Y3Au2In (P4/mmm), -2% biaxial strain in the (100) plane by DFT-PBEsol → density of states within about 0.2 eV of the Fermi level 0.682 states/eV per atom, energy relative to the unstrained cell 5.471 meV/atom, mean in-plane stress, positive in tension -1.950 GPa
LaP2Zn2 (I4/mmm) by HSEsol → density of states within about 0.2 eV of the Fermi level 0.222 states/eV per atom
Ga2IrSc (Cmcm), +1.5% strain applied along the [010] axis by vdW-DF2 → density of states within about 0.2 eV of the Fermi level 0.702 states/eV per atom, energy relative to the unstrained cell 1.102 meV/atom, uniaxial stress, positive in tension 1.124 GPa
IrPtAl2 (Cmme), on the lattice of IrCuAl2 by r²SCAN+D3(BJ) → density of states within about 0.2 eV of the Fermi level 0.400 states/eV per atom
Ba2Rh (P6_3mc) by hybrid DFT (HSE06) → density of states within about 0.2 eV of the Fermi level 0.549 states/eV per atom, shear modulus (Hill average) 5.26 GPa, Young's modulus (Hill average) 13.68 GPa, elastic constant C11 31.19 GPa, elastic constant C12 12.64 GPa, elastic constant C13 5.03 GPa
VRh (Cmmm) by DFT-PBEsol → density of states within about 0.2 eV of the Fermi level 0.813 states/eV per atom, mean Fermi velocity 2.740 10⁵ m/s, Drude plasma energy (mean over directions) 4.043 eV, resistivity times mean free path, ρλ (mean over directions) 11.12 10⁻¹⁶ Ω m²
As4IrNiRu2Sr2 (C222) by r²SCAN+SOC → density of states within about 0.2 eV of the Fermi level 0.551 states/eV per atom
Cu3Ge2SiY3 (P-62m) by optPBE-vdW → density of states within about 0.2 eV of the Fermi level 0.132 states/eV per atom
Al4MgSr (P6/mmm), +1% strain applied along the [11-20] axis by SCAN → density of states within about 0.2 eV of the Fermi level 0.424 states/eV per atom
Cu (Fm-3m), +1.8% shear strain between [001] and [110] by rSCAN → density of states within about 0.2 eV of the Fermi level 0.283 states/eV per atom, mean Fermi velocity 11.54 10⁵ m/s, energy relative to the unstrained cell 0.944 meV/atom, shear stress 1.562 GPa
Ge2Mg3PtSi3 (P-62m), constrained to the Mg3PtGa3Ge2 lattice by r²SCAN-L → density of states within about 0.2 eV of the Fermi level 0.349 states/eV per atom
cubic zirconium trialuminide by WC → density of states within about 0.2 eV of the Fermi level 0.459 states/eV per atom, mean Fermi velocity 7.116 10⁵ m/s
ZrNb3 (Fm-3m) by OFR2 → density of states within about 0.2 eV of the Fermi level 1.670 states/eV per atom, mean Fermi velocity 4.444 10⁵ m/s
hexagonal tantalum disilicide by revTPSS → density of states within about 0.2 eV of the Fermi level 0.354 states/eV per atom
Au2BBaP (I4mm) by OFR2 → density of states within about 0.2 eV of the Fermi level 0.299 states/eV per atom
AlRu3W2 (P4/mmm) by rev-vdW-DF2 → density of states within about 0.2 eV of the Fermi level 0.828 states/eV per atom
Au2GaMn (Fm-3m), -1.2% strain applied along the [110] axis by hybrid DFT (HSE06) → density of states within about 0.2 eV of the Fermi level 0.274 states/eV per atom, spin polarisation near the Fermi level -16.28 %, largest spin moment on one atom 4.493 μB
LaRh3Ga2 (P6/mmm) by rev-vdW-DF2 (remark: doubtful) → density of states within about 0.2 eV of the Fermi level 0.599 states/eV per atom
ScTiMn4 (F-43m) by WC → density of states within about 0.2 eV of the Fermi level 1.240 states/eV per atom, spin polarisation near the Fermi level 34.07 %, largest spin moment on one atom 0.439 μB
Al2PtRh (I-4m2) by DFT (r2SCAN) → density of states within about 0.2 eV of the Fermi level 0.391 states/eV per atom, mean Fermi velocity 6.038 10⁵ m/s, Drude plasma energy (mean over directions) 5.551 eV, Drude plasma energy (in the basal plane) 5.931 eV, Drude plasma energy (along c) 4.697 eV, resistivity times mean free path, ρλ (mean over directions) 10.86 10⁻¹⁶ Ω m²
FePtRe (P3m1) by DFT (LDA) (remark: not the ground state) → density of states within about 0.2 eV of the Fermi level 1.108 states/eV per atom, mean Fermi velocity 3.673 10⁵ m/s, largest spin moment on one atom 0.000 μB
Ti2PtPdIn2 (P-6m2) by DFT-PBEsol → density of states within about 0.2 eV of the Fermi level 0.718 states/eV per atom, shear modulus (Hill average) 37.76 GPa, Young's modulus (Hill average) 104.5 GPa, elastic constant C11 244.7 GPa, elastic constant C12 145.0 GPa, elastic constant C13 89.81 GPa
LaPtIrP2 (I-4m2) by hybrid DFT (HSE06) → density of states within about 0.2 eV of the Fermi level 0.542 states/eV per atom, elastic constant C11 244.0 GPa, elastic constant C12 133.8 GPa, elastic constant C13 90.12 GPa, elastic constant C33 151.5 GPa, elastic constant C44 -15.81 GPa
HfMoRhTa (P4mm), constrained to the TaNbMoRh lattice by vdW-DF3-opt2 → density of states within about 0.2 eV of the Fermi level 0.497 states/eV per atom
AlCuNi (Imm2) by r²SCAN+rVV10 → density of states within about 0.2 eV of the Fermi level 0.432 states/eV per atom, mean Fermi velocity 6.490 10⁵ m/s, Drude plasma energy (mean over directions) 7.019 eV, resistivity times mean free path, ρλ (mean over directions) 7.221 10⁻¹⁶ Ω m²
Sc3Pd2Ni (P4/mmm), -1% uniaxial strain along [110] by OFR2 → density of states within about 0.2 eV of the Fermi level 0.601 states/eV per atom, energy relative to the unstrained cell 0.489 meV/atom, uniaxial stress, positive in tension -1.206 GPa
AgBaGaZn2 (Imm2), 1 GPa by HSEsol+SOC → density of states within about 0.2 eV of the Fermi level 0.353 states/eV per atom
AgBaGa3 (I4mm), (001)-plane biaxial strain: +1.6% by r²SCAN+D3(BJ) → density of states within about 0.2 eV of the Fermi level 0.401 states/eV per atom, mean in-plane stress, positive in tension 1.151 GPa
In2IrZn (P6_3/mmc) by hybrid DFT (HSE06) → density of states within about 0.2 eV of the Fermi level 0.188 states/eV per atom
Cu3Pt2Y (Imm2) by r²SCAN+SOC → density of states within about 0.2 eV of the Fermi level 0.233 states/eV per atom
Ta3ZrW2 (P4/mmm), on the lattice of Ta3NbW2 by r²SCAN+SOC → density of states within about 0.2 eV of the Fermi level 0.883 states/eV per atom
dinickel germanide (P6_3/mmc), (11-20)-plane biaxial strain: +0.5% by hybrid DFT (HSE06) → density of states within about 0.2 eV of the Fermi level 0.416 states/eV per atom, energy relative to the unstrained cell 0.351 meV/atom, mean in-plane stress, positive in tension 1.075 GPa